1. CsRbCa₂As₂ (P4mm): r2SCAN+rVV10 formation energy -1.06 eV/atom
2. Fr₄HfSe₄ (I4̄2m): r2SCAN+rVV10 formation energy -1.47 eV/atom
3. C15H12FN3O (P21): r2SCAN+rVV10 formation energy -0.09 eV/atom
4. ScCoRuIn (F-43m): DFT (r2SCAN) formation energy -0.26 eV/atom
5. V₂NiRh (P4/mmm): DFT (r2SCAN) formation energy -0.31 eV/atom
6. Li2CaMgCl6 (R3): DFT (r2SCAN) formation energy -2.28 eV/atom
7. SrCa2S3 (Immm): DFT (r2SCAN) formation energy -2.44 eV/atom
8. Sr₂CuPtO₆ (R3̄): DFT (r2SCAN) formation energy -1.63 eV/atom
9. Rb₂ScIO₆ (R3̄m): DFT (r2SCAN) formation energy -1.77 eV/atom
10. BaAg6Si2 (P4/mmm): DFT (r2SCAN) formation energy -0.12 eV/atom
11. Ca₃Ag₂Au (P4/mmm): DFT (r2SCAN) formation energy -0.46 eV/atom
12. Tc₂Al (I4/mmm): DFT (r2SCAN) formation energy -0.46 eV/atom
13. Mn₂Rh₃Ge (Cmmm): DFT (r2SCAN) formation energy -0.55 eV/atom
14. LaAgSnSe₃ (Cmcm): r2SCAN+rVV10 formation energy -1.07 eV/atom
15. Ba₆Mg₂In (Fmmm): DFT (r2SCAN) formation energy -0.17 eV/atom
16. WSe₄Cl (P1̄): r2SCAN+rVV10 formation energy -0.44 eV/atom
17. Zr4SnC2Sb (P-6m2): DFT (r2SCAN) formation energy -0.89 eV/atom
18. W3Rh3Pt2 (Pmmm): DFT (r2SCAN) formation energy -0.20 eV/atom
19. MnPd₃Pt₁₂ (P4/mmm): DFT (r2SCAN) formation energy -0.16 eV/atom
20. FrAgF₃ (I4/mcm): DFT (r2SCAN) formation energy -2.04 eV/atom
21. NbVGeC (P3̄m1): DFT (r2SCAN) formation energy -0.53 eV/atom
22. Rb₃CeHo₂S₆ (C2/m): r2SCAN+rVV10 formation energy -2.16 eV/atom
23. La2U2O7 (Fd-3m): r2SCAN+U formation energy -3.72 eV/atom
24. Nb3SnC2 (P63/mmc): DFT (r2SCAN) formation energy -0.53 eV/atom